DFT results

Task: estimate the r2SCAN ΔSCF result for an In atom (neighbours O at 2.05, 2.07, 2.09, 2.18 and 2.42 Å; nearest metal In at 3.17 Å; 3.77 Å from the defect) at interstitial H (charge +1; as a hydroxyl; nearest metals In at 2.8 Å, Zn at 2.8 Å, In at 2.9 Å, Ga at 3.4 Å and In at 3.7 Å) in amorphous 10:1:1 indium-gallium-zinc oxide (remark: not checked against measurements; a learned potential made the glass; includes a lasting rearrangement of the glass; without the cell's charged background, about 0.2 eV higher per unit of positive charge).
Answer: indium 3d core-level binding energy minus its mean value in the film without defects -0.05 eV

Task: estimate the r2SCAN ΔSCF result for an In atom (with a share of the trapped electrons; neighbours O at 2.13 and 2.17 Å; nearest metal Ga at 2.98 Å; 1.79 Å from the defect) at an O vacancy (charge 0; the missing O was bonded to 2 In and 2 Ga; nearest metals In at 1.8 Å, Ga at 2.1 Å, Ga at 2.1 Å, In at 2.6 Å and Ga at 3.3 Å) in amorphous In-Ga oxide (In:Ga = 1:2) (remark: not checked against measurements; a learned potential made the glass).
Answer: indium 3d core-level binding energy minus its mean value in the film without defects -0.32 eV

Task: estimate the r2SCAN ΔSCF result for an In atom (neighbours O at 2.14, 2.17, 2.20, 2.23, 2.23 and 2.26 Å; nearest metal Zn at 2.98 Å) in amorphous 2:1:3 indium-gallium-zinc oxide (defect-free, quenched sample 3) (remark: not checked against measurements; a learned potential made the glass).
Answer: indium 3d core-level binding energy minus its mean value in the film without defects -0.06 eV

Task: estimate the LAK ΔSCF on r2SCAN geometries result for an In atom (with a share of the trapped electrons; neighbours O at 2.16, 2.30, 2.44, 2.47 and 2.56 Å; nearest metal Zn at 2.69 Å; 1.86 Å from the defect) at an O vacancy holding one H (charge -1; as H on metal; the missing O was bonded to 1 In and 2 Zn; nearest metals Zn at 1.8 Å, In at 1.9 Å, Zn at 1.9 Å, In at 3.1 Å and Ga at 3.5 Å) in amorphous 3:1:2 indium-gallium-zinc oxide (remark: not checked against measurements; a learned potential made the glass; it may ionize in a larger cell; metals trap two of the electrons, and in HSE06 such forms are almost never as stable as charge +1; without the cell's charged background, about 0.2 eV higher per unit of positive charge).
Answer: indium 3d core-level binding energy minus its mean value in the film without defects -0.39 eV